Computed values

atomic S adsorbed on Si(100)-(2×1), with one H on each dimer atom (coverage 0.85 per nm²) was studied in r2SCAN+rVV10 (remark: a bond of the surface opens), where its energy cost of deforming the surface to its adsorbed geometry equals 1.72 eV, its interaction energy between the deformed adsorbate and the deformed surface equals -6.21 eV, its adsorption energy contribution from nonlocal vdW correlation equals -0.13 eV, its ZPE change on adsorption equals 0.05 eV and its largest harmonic wavenumber of the adsorbed species equals 505 1/cm.

Within r2SCAN+rVV10, EtI adsorbed on dried amorphous SiO2, with strained, exposed Si and 1.4 free OH per nm² (coverage 0.69 per nm², intact) (remark: one small patch, and a learned potential made the glass; the surface is metastable, as it has a lower form) is found to have an energy cost of deforming the surface to its adsorbed geometry of 0.04 eV, an adsorbate preparation energy of 0.00 eV, an interaction energy between the deformed adsorbate and the deformed surface of -0.68 eV and an adsorption energy contribution from nonlocal vdW correlation of -0.33 eV.

SiH2 adsorbed on the clean TiN(100) surface (coverage 0.86 per nm², intact) was studied in r2SCAN+rVV10, where its energy cost of deforming the surface to its adsorbed geometry equals 0.26 eV, its adsorbate preparation energy equals 0.07 eV, its interaction energy between the deformed adsorbate and the deformed surface equals -3.42 eV, its adsorption energy contribution from nonlocal vdW correlation equals -0.23 eV, its ZPE change on adsorption equals 0.14 eV and its largest harmonic wavenumber of the adsorbed species equals 1640 1/cm.

SiF2 adsorbed on β-Si3N4(0001) with 6.0 NH2 and 6.0 NH per nm² (coverage 0.67 per nm², intact) was studied in r2SCAN+rVV10 (remark: at best metastable, as a reacted form is lower in r2SCAN+rVV10), where its energy cost of deforming the surface to its adsorbed geometry equals 0.38 eV, its adsorbate preparation energy equals 0.08 eV, its interaction energy between the deformed adsorbate and the deformed surface equals -1.76 eV, its adsorption energy contribution from nonlocal vdW correlation equals -0.18 eV, its ZPE change on adsorption equals 0.04 eV and its largest harmonic wavenumber of the adsorbed species equals 766 1/cm.

Within r2SCAN+rVV10, Hf(NMe2)4 adsorbed on bare monoclinic ZrO2(-111) (coverage 0.75 per nm², intact) is found to have an energy cost of deforming the surface to its adsorbed geometry of 1.32 eV, an adsorbate preparation energy of 2.54 eV, an interaction energy between the deformed adsorbate and the deformed surface of -7.58 eV and an adsorption energy contribution from nonlocal vdW correlation of -1.13 eV.

CNMe adsorbed on hydroxylated α-Al2O3(0001), with 15.3 bridging OH per nm² (coverage 0.73 per nm², intact) was studied in r2SCAN+rVV10, where its energy cost of deforming the surface to its adsorbed geometry equals 0.05 eV, its adsorbate preparation energy equals 0.00 eV, its interaction energy between the deformed adsorbate and the deformed surface equals -0.46 eV, its adsorption energy contribution from nonlocal vdW correlation equals -0.18 eV, its ZPE change on adsorption equals 0.03 eV and its largest harmonic wavenumber of the adsorbed species equals 3110 1/cm.

Within r2SCAN+rVV10, adsorbed SiF4 on clean Pnma NiSi(010), with b the shortest cell edge (coverage 0.89 per nm², intact) (remark: the thin slab distorts; the surface is metastable, as it has a lower form; at best metastable, as a reacted form is lower in r2SCAN+rVV10) is found to have an energy cost of deforming the surface to its adsorbed geometry of 0.00 eV, an adsorbate preparation energy of 0.00 eV, an interaction energy between the deformed adsorbate and the deformed surface of -0.28 eV, an adsorption energy contribution from nonlocal vdW correlation of -0.18 eV, a ZPE change on adsorption of 0.01 eV and a largest harmonic wavenumber of the adsorbed species of 1021 1/cm.

Within r2SCAN+rVV10, BCl3 on chlorinated monoclinic HfO2(-111) with 2.3 singly coordinated (terminal) and 6.9 bridging Cl per nm² (coverage 0.76 per nm², intact) is found to have an energy cost of deforming the surface to its adsorbed geometry of 0.00 eV, an adsorbate preparation energy of 0.00 eV, an interaction energy between the deformed adsorbate and the deformed surface of -0.35 eV, an adsorption energy contribution from nonlocal vdW correlation of -0.24 eV, a ZPE change on adsorption of 0.01 eV and a largest harmonic wavenumber of the adsorbed species of 956 1/cm.

Within r2SCAN+rVV10, MeCHO adsorbed on Co(0001), with a full layer of H in fcc hollows (coverage 1.19 per nm², intact) (remark: at best metastable, as a reacted form is lower in r2SCAN+rVV10) is found to have an energy cost of deforming the surface to its adsorbed geometry of 0.00 eV, an adsorbate preparation energy of 0.00 eV, an interaction energy between the deformed adsorbate and the deformed surface of -0.29 eV and an adsorption energy contribution from nonlocal vdW correlation of -0.20 eV.

Al(NMe2)3 adsorbed on bare Rh(111) (coverage 1.01 per nm², intact) was studied in r2SCAN+rVV10, where its energy cost of deforming the surface to its adsorbed geometry equals 0.44 eV, its adsorbate preparation energy equals 1.50 eV, its interaction energy between the deformed adsorbate and the deformed surface equals -5.75 eV and its adsorption energy contribution from nonlocal vdW correlation equals -1.24 eV.

Within r2SCAN+rVV10, O adatom on clean Cu(110) (coverage 0.93 per nm²) is found to have an energy cost of deforming the surface to its adsorbed geometry of 0.30 eV, an interaction energy between the deformed adsorbate and the deformed surface of -4.98 eV, an adsorption energy contribution from nonlocal vdW correlation of -0.10 eV, a ZPE change on adsorption of 0.05 eV and a largest harmonic wavenumber of the adsorbed species of 403 1/cm.

Within r2SCAN+rVV10, Cl2 adsorbed on chlorinated rutile TiO2(110) with 2.6 terminal and 2.6 bridging Cl per nm² (coverage 0.87 per nm², intact) is found to have an energy cost of deforming the surface to its adsorbed geometry of 0.18 eV, an adsorbate preparation energy of 0.06 eV, an interaction energy between the deformed adsorbate and the deformed surface of -1.10 eV, an adsorption energy contribution from nonlocal vdW correlation of -0.35 eV, a ZPE change on adsorption of 0.03 eV and a largest harmonic wavenumber of the adsorbed species of 408 1/cm.

Within r2SCAN+rVV10, O2 on the bare (111) surface of bixbyite Y2O3 (coverage 0.52 per nm², intact) is found to have an energy cost of deforming the surface to its adsorbed geometry of 0.03 eV, an adsorbate preparation energy of 0.02 eV, an interaction energy between the deformed adsorbate and the deformed surface of -0.39 eV, an adsorption energy contribution from nonlocal vdW correlation of -0.13 eV, a ZPE change on adsorption of 0.02 eV and a largest harmonic wavenumber of the adsorbed species of 1427 1/cm.

TiCl4 adsorbed on Ge(100)-(2×1), with one SH and one H on each dimer, and every SH on the same side of the row (coverage 0.78 per nm², intact) was studied in r2SCAN+rVV10, where its energy cost of deforming the surface to its adsorbed geometry equals 0.20 eV, its adsorbate preparation energy equals 0.37 eV, its interaction energy between the deformed adsorbate and the deformed surface equals -1.06 eV, its adsorption energy contribution from nonlocal vdW correlation equals -0.44 eV, its ZPE change on adsorption equals 0.02 eV and its largest harmonic wavenumber of the adsorbed species equals 474 1/cm.

Within r2SCAN+rVV10, adsorbed WF6 on amorphous InGaZnO4 at an OH coverage of 6.9 groups per nm² (coverage 0.86 per nm², intact) (remark: one small patch, and a learned potential made the glass; the surface is metastable, as it has a lower form; a bond of the surface opens) is found to have an energy cost of deforming the surface to its adsorbed geometry of 3.97 eV, an adsorbate preparation energy of 4.17 eV, an interaction energy between the deformed adsorbate and the deformed surface of -10.34 eV and an adsorption energy contribution from nonlocal vdW correlation of -0.40 eV.

HfCp(NMe2)3 adsorbed on bare RuAl(110) (coverage 1.00 per nm², intact) was studied in r2SCAN+rVV10 (remark: partly dissociated, with a bond stretched by over 18%; at best metastable, as a reacted form is lower in r2SCAN+rVV10), where its energy cost of deforming the surface to its adsorbed geometry equals 0.51 eV, its adsorbate preparation energy equals 4.61 eV, its interaction energy between the deformed adsorbate and the deformed surface equals -8.20 eV and its adsorption energy contribution from nonlocal vdW correlation equals -1.38 eV.

Within r2SCAN+rVV10, tBuCOOH adsorbed on Ru(0001), with a full layer of H in fcc hollows (coverage 0.99 per nm², intact) is found to have an energy cost of deforming the surface to its adsorbed geometry of 0.01 eV, an adsorbate preparation energy of 0.01 eV, an interaction energy between the deformed adsorbate and the deformed surface of -0.53 eV and an adsorption energy contribution from nonlocal vdW correlation of -0.40 eV.

Within r2SCAN+rVV10, octafluorocyclobutane adsorbed on bare rutile SnO2(110) (coverage 0.78 per nm², intact) is found to have an energy cost of deforming the surface to its adsorbed geometry of 0.02 eV, an adsorbate preparation energy of 0.05 eV, an interaction energy between the deformed adsorbate and the deformed surface of -0.77 eV and an adsorption energy contribution from nonlocal vdW correlation of -0.39 eV.

Within r2SCAN+rVV10, C2H6 adsorbed on a bare Si0.5Ge0.5(100) slab, p(2×2), dimers buckled (coverage 0.82 per nm², intact) (remark: one random arrangement of the alloy) is found to have an energy cost of deforming the surface to its adsorbed geometry of 0.00 eV, an adsorbate preparation energy of 0.00 eV, an interaction energy between the deformed adsorbate and the deformed surface of -0.28 eV and an adsorption energy contribution from nonlocal vdW correlation of -0.18 eV.

ZrCl4 on wurtzite ZnO(0001) hydroxylated with 5.6 bridging OH per square nanometre (coverage 0.92 per nm², intact) was studied in r2SCAN+rVV10 (remark: the slab has an unscreened polarization field; a bond of the surface opens), where its energy cost of deforming the surface to its adsorbed geometry equals 3.34 eV, its adsorbate preparation energy equals 2.36 eV, its interaction energy between the deformed adsorbate and the deformed surface equals -9.61 eV, its adsorption energy contribution from nonlocal vdW correlation equals -0.54 eV, its ZPE change on adsorption equals 0.03 eV and its largest harmonic wavenumber of the adsorbed species equals 798 1/cm.

Within r2SCAN+rVV10, AlMe2Cl adsorbed on Pt(111), with a quarter layer of O in fcc hollows (2×2) (coverage 0.94 per nm², intact) (remark: at best metastable, as a reacted form is lower in r2SCAN+rVV10) is found to have an energy cost of deforming the surface to its adsorbed geometry of 0.22 eV, an adsorbate preparation energy of 0.68 eV, an interaction energy between the deformed adsorbate and the deformed surface of -2.82 eV and an adsorption energy contribution from nonlocal vdW correlation of -0.52 eV.

CH4 adsorbed on monolayer WS2 (freestanding) (coverage 0.72 per nm², intact) was studied in r2SCAN+rVV10, where its energy cost of deforming the surface to its adsorbed geometry equals 0.00 eV, its adsorbate preparation energy equals 0.00 eV, its interaction energy between the deformed adsorbate and the deformed surface equals -0.12 eV, its adsorption energy contribution from nonlocal vdW correlation equals -0.09 eV, its ZPE change on adsorption equals 0.02 eV and its largest harmonic wavenumber of the adsorbed species equals 3145 1/cm.

EtOH adsorbed on Mo(110), with half a layer of O in threefold hollows (2×1) (coverage 0.89 per nm², intact) was studied in r2SCAN+rVV10, where its energy cost of deforming the surface to its adsorbed geometry equals 0.10 eV, its adsorbate preparation energy equals 0.06 eV, its interaction energy between the deformed adsorbate and the deformed surface equals -1.28 eV and its adsorption energy contribution from nonlocal vdW correlation equals -0.33 eV.

Within r2SCAN+rVV10, NbCl5 on Ir(111) precovered with 0.25 ML O in fcc sites, (2×2) cell (coverage 0.98 per nm², intact) (remark: partly dissociated, with a bond stretched by over 18%; at best metastable, as a reacted form is lower in r2SCAN+rVV10; a bond of the surface opens) is found to have an energy cost of deforming the surface to its adsorbed geometry of 2.00 eV, an adsorbate preparation energy of 2.48 eV, an interaction energy between the deformed adsorbate and the deformed surface of -7.40 eV, an adsorption energy contribution from nonlocal vdW correlation of -0.72 eV, a ZPE change on adsorption of 0.03 eV and a largest harmonic wavenumber of the adsorbed species of 410 1/cm.